{"compound": "monoclinic ZrO₂", "space_group": "P2₁/c", "system": "Ga(Zr), 1 in 8", "method": "TM", "remark": "doubtful", "total magnetic moment per cell [μ_B]": 1}
{"compound": "Rb₂ZrF₆", "space_group": "P3̄m1", "system": "O(F), 1 in 18", "method": "HLE17", "total magnetic moment per cell [μ_B]": 1.002, "maximum local spin moment [μ_B]": 0.787}
{"compound": "ThCdNAs", "space_group": "R-3m", "system": "neutral As vacancy, 32-atom cell", "method": "DFT (PBEsol)", "remark": "doubtful", "total magnetic moment per cell [μ_B]": 0.394, "maximum local spin moment [μ_B]": 0.031}
{"compound": "rock-salt GaN", "system": "Co(Ga), 25% Co", "method": "DFT (PBEsol)", "remark": "doubtful: the moment doesn't fit the electron count, so bands are partly filled on this k-mesh", "total magnetic moment per cell [μ_B]": 0.774, "maximum local spin moment [μ_B]": 0.760}
{"compound": "In₅GaP₅As", "space_group": "P3m1", "system": "Ge(P) (site 4 of 5), 1 in 20", "method": "DFT (PBEsol)", "remark": "doubtful: the moment doesn't fit the electron count, so bands are partly filled on this k-mesh", "total magnetic moment per cell [μ_B]": 0.556, "maximum local spin moment [μ_B]": 0.097}
{"compound": "U2Ir2Sn", "space_group": "P4/mbm", "system": "In substituting for Sn, 25% In", "method": "DFT-LDA", "remark": "doubtful", "total magnetic moment per cell [μ_B]": 6.174}
{"compound": "PtN₂O₂", "space_group": "R3̄m", "system": "Ag(Pt), 1 in 7", "method": "rVV10", "total magnetic moment per cell [μ_B]": 1, "maximum local spin moment [μ_B]": 0.335}
{"compound": "Na₄AgCl₅", "space_group": "C2/m", "system": "Te(Cl) (site 2 of 3), 1 in 15", "method": "DFT (r2SCAN)", "total magnetic moment per cell [μ_B]": 1.002, "maximum local spin moment [μ_B]": 0.454}
{"compound": "Al₄P₃As", "space_group": "Amm2", "system": "V(P)⁰ (site 2 of 4), 32-atom cell", "method": "SCAN", "remark": "doubtful", "total magnetic moment per cell [μ_B]": 0.334, "maximum local spin moment [μ_B]": 0.036}
{"compound": "Mg2C3", "space_group": "Pnnm", "system": "Na substituting for Mg, 1 in 16", "method": "hybrid DFT (HSE06)", "remark": "doubtful", "total magnetic moment per cell [μ_B]": 0.250, "maximum local spin moment [μ_B]": 0.028}
{"compound": "InNH₅OF₄", "space_group": "P1̄", "system": "V(H)⁰ (site 3 of 5), 24-atom cell", "method": "DFT-LDA", "total magnetic moment per cell [μ_B]": 1, "maximum local spin moment [μ_B]": 0.648}
{"compound": "CsCrP₂S₇", "space_group": "C2", "system": "N(S) (site 4 of 4), 1 in 28", "method": "DFT (PBEsol)", "total magnetic moment per cell [μ_B]": 11}
{"compound": "SrAsH", "space_group": "R3m", "system": "V(H)⁰, 48-atom cell", "method": "DFT (r2SCAN)", "remark": "doubtful", "total magnetic moment per cell [μ_B]": 0.500, "maximum local spin moment [μ_B]": 0.272}
{"compound": "Sn₃Br₂I₄", "space_group": "P3̄m1", "system": "In(Sn) (next to 3 Br and 3 I), 1 in 12", "method": "hybrid DFT (HSE06)", "remark": "doubtful", "total magnetic moment per cell [μ_B]": 1, "maximum local spin moment [μ_B]": 0.370}
{"compound": "InGaSTe", "space_group": "Pm", "system": "V(In)⁰ (next to 1 In and 3 Te), 32-atom cell", "method": "PBEsol+D3(BJ)", "remark": "doubtful: the moment doesn't fit the electron count, so bands are partly filled on this k-mesh", "total magnetic moment per cell [μ_B]": 0.698, "maximum local spin moment [μ_B]": 0.106}
{"compound": "ZnN6", "space_group": "C2", "system": "Mo substituting for Zn, 12.5% Mo", "method": "DFT (PBEsol)", "total magnetic moment per cell [μ_B]": 2}
{"compound": "YCo3O6", "space_group": "C2/m", "system": "Cd substituting for Co (site 1 of 2), 1 in 9", "method": "r²SCAN+rVV10", "total magnetic moment per cell [μ_B]": 7, "maximum local spin moment [μ_B]": 2.762}
{"compound": "GaAlNP", "space_group": "Pmn2₁", "system": "Mn(Al), 12.5% Mn", "method": "DFT (PBEsol)", "total magnetic moment per cell [μ_B]": 3.926, "maximum local spin moment [μ_B]": 2.877}
{"compound": "Hg₇STe₆", "space_group": "I4̄m2", "system": "Au(Hg) (site 4 of 4), 1 in 14", "method": "r²SCAN+rVV10", "remark": "doubtful", "total magnetic moment per cell [μ_B]": 0.333, "maximum local spin moment [μ_B]": 0.047}
{"compound": "Al4TiGeO10", "space_group": "Amm2", "system": "F substituting for O (next to 2 Al and 1 Ti), 1 in 30", "method": "DFT (r2SCAN)", "total magnetic moment per cell [μ_B]": 1, "maximum local spin moment [μ_B]": 0.617}
{"compound": "zircon (ZrSiO₄)", "system": "Na(Si), 1 in 6", "method": "TM", "remark": "doubtful: the moment doesn't fit the electron count, so bands are partly filled on this k-mesh", "total magnetic moment per cell [μ_B]": 2.343, "maximum local spin moment [μ_B]": 0.733}
{"compound": "1T-PtS2", "space_group": "P-3m1", "system": "Ru substituting for Pt, 1 in 9", "method": "HLE17", "remark": "doubtful: the moment doesn't fit the electron count, so bands are partly filled on this k-mesh", "total magnetic moment per cell [μ_B]": 1.202, "maximum local spin moment [μ_B]": 0.875}
{"compound": "cubic SnO₂", "space_group": "Pa3̄", "system": "Mn(Sn), 1 in 16", "method": "DFT-LDA", "total magnetic moment per cell [μ_B]": 3, "maximum local spin moment [μ_B]": 2.963}
{"compound": "MgZn₂O₃", "space_group": "P2₁/m", "system": "Li(Zn) (site 2 of 2), 1 in 8", "method": "DFT (r2SCAN)", "total magnetic moment per cell [μ_B]": 0.989, "maximum local spin moment [μ_B]": 0.106}